TiVN2 (space group Pmm2); DFT (r2SCAN); volume 9.1 Å³/atom
HfP2S6 (space group Fdd2); DFT (PBEsol); hole mass (harmonic mean over directions) 1.495 m_e
SnReSe4 (space group P2/m); DFT (LDA); density of states within about 0.2 eV of the Fermi level 0.778 states/eV per atom; spin polarisation near the Fermi level 11.32 %; largest spin moment on one atom 0.335 μB
SnPbSSe (space group Pmc21); DFT (LDA); electron effective mass 0.19 m_e
Ti3VC2N2 (space group R-3m), +1.6% uniaxial strain along [0001]; GFN1-xTB (tight binding); energy relative to the unstrained cell 2.467 meV/atom; uniaxial stress, positive in tension 4.867 GPa
KGaF4 (space group I4/mcm); PBEsol+D3(BJ); electron effective mass 0.70 m_e
Ta4RuS8 (space group P-3m1); LDA+SOC; density of states within about 0.4 eV of the Fermi level 0.499 states/eV per atom
CaPbTi2O6 (space group P4/mmm); DFT (LDA); calculated band gap 1.87 eV
InGaTe2 (space group I222), +2% uniaxial strain along [100], other dimensions held; DFT (PBE); mean distance to the nearest neighbour 2.919 Å; shortest distance from Ga to its first shell of neighbours 2.695 Å; longest distance from Ga to its first shell of neighbours 3.661 Å
beta-quartz GeO2; DFT (PBE); electron effective mass 0.38 m_e
TaNb2N3 (space group P-6m2); DFT (PBE); density of states within about 0.2 eV of the Fermi level 0.100 states/eV per atom
Ca5Ge3H (space group I4/mcm), +2.25% shear strain between [100] and [001]; PBE+D3(BJ) (remark: doubtful); density of states within about 0.4 eV of the Fermi level 0.423 states/eV per atom
WMo3Se8 (space group Imm2); rev-vdW-DF2; volume 20.5 Å³/atom
ThAl2 (space group P6/mmm), -1.2% uniaxial strain along [0001]; DFT (r2SCAN) (remark: without LO-TO splitting); highest zone-center phonon 394 cm-1
VHfTaC3 (space group P-3m1), +0.8% uniaxial strain along [0001]; DFT (PBE); calculated band gap 0.00 eV
NiAuSn8 (space group C222); DFT (LDA); lattice constant a 6.336 Å; lattice constant b 11.34 Å; lattice constant c 6.365 Å; density 8.753 g/cm³; mean distance to the nearest neighbour 2.687 Å
spinel ZnGa2O4 (space group Fd-3m); SevenNet-l3i5 (machine-learned potential); volume 10.8 Å³/atom
Ni3In5Sn3Sb (space group Amm2); DFT (PBEsol); density 7.770 g/cm³; mean distance to the nearest neighbour 2.660 Å; lattice constant a 4.438 Å; lattice constant b 8.988 Å; lattice constant c 13.16 Å; mean distance from the Ni site to its 8 nearest neighbours 2.698 Å
TaNbV2O10 (space group Pm), +1% biaxial strain in the (100) plane, other dimensions held; WC; hole mass (harmonic mean over directions) 4.015 m_e
Ti3AlC2 (space group P63/mmc); DFT (r2SCAN); volume 12.7 Å³/atom
InGa3Se2S2 (space group P3m1), -1.5% uniaxial strain along [1-100]; MACE-MPA-0+D3(BJ) (machine-learned potential) (remark: without LO-TO splitting); highest zone-center phonon 315 cm-1
SnSi2O6 (space group C2); PBEsol+D3(BJ) (remark: doubtful: it includes the strain energy of another functional's geometry); formation energy -2.22 eV/atom
BaNiSTe (space group Pmm2); SCAN (remark: doubtful: the average over energy may be far from the value at the Fermi level itself, and can even change the other way); density of states within about 0.2 eV of the Fermi level 0.534 states/eV per atom
HfAu2 (space group I4/mmm); DFT (PBEsol); density 17.74 g/cm³; mean distance to the nearest neighbour 2.870 Å; lattice constant a 3.518 Å; lattice constant c 8.658 Å; mean distance from the Hf site to its 10 nearest neighbours 2.880 Å [experiment: a = 3.52 Å (MoSi2 type)]
SnSiO4 (space group C2); DFT (r2SCAN); calculated smallest direct gap 3.183 eV
Ti4GaAl3 (space group Pmmm), +1% biaxial strain in the (010) plane; DFT (LDA); calculated band gap 0.00 eV
marcasite-type FeP2, +1.5% biaxial strain in the (001) plane; MACE-MPA-0 (machine-learned potential); lowest optical phonon at the zone centre (negative if imaginary) 202.3 cm⁻¹
MgHg3SeTe3 (space group P4/mmm); DFT (PBEsol); formation energy -0.26 eV/atom
ReO3-type WO3; WC; calculated smallest direct gap 1.578 eV [experiment: WO3 (P21/c): smallest direct gap 3.5 eV (direct optical gap, photoelectrochemical)]
CuMnSb (space group I-4m2), +2% uniaxial strain along [110]; DFT (PBEsol); lattice constant a 4.266 Å; lattice constant c 5.902 Å; density 7.431 g/cm³; mean distance to the nearest neighbour 2.594 Å; shortest distance from Cu to its first shell of neighbours 2.594 Å; longest distance from Cu to its first shell of neighbours 2.594 Å
PbCdSeTe (space group Pmm2); DFT (PBE); electron effective mass 0.28 m_e
Pb2BiTaO6 (space group Amm2); WC (remark: doubtful: it includes the strain energy of another functional's geometry); formation energy -1.71 eV/atom